rev-vdW-DF2 predicts that SiH3N(CH3)2 adsorbed on Si-terminated CoSi2(111) precovered with 5.4 Co per nm² (slab area 1.12 × 10⁻¹⁴ cm² per cell) (remark: an adsorbed state may be short-lived; it may split as it lands) has a longest intra-adsorbate Si-H bond length of 1.89 angstrom.
rev-vdW-DF2 predicts that SiH3N(CH3)2* on PF3-precovered Ni-terminated δ-Ni2Si(100) (cell axes ordered b < a < c, 2.9 PF3 per nm²) (slab area 1.05 × 10⁻¹⁴ cm² per cell) (remark: the layer rearranges into a higher form than its reference, and a lower one may exist; an adsorbed state may be short-lived; it may split as it lands) has a longest intra-adsorbate Si-H bond length of 1.75 angstrom.
rev-vdW-DF2 predicts that SiH3N(CH3)2 adsorbed on Si-terminated C54-TiSi2(111) precovered with 1.7 C6H6 per nm² (1.82 nm² cell) has a longest intra-adsorbate Si-H bond length of 1.77 angstrom.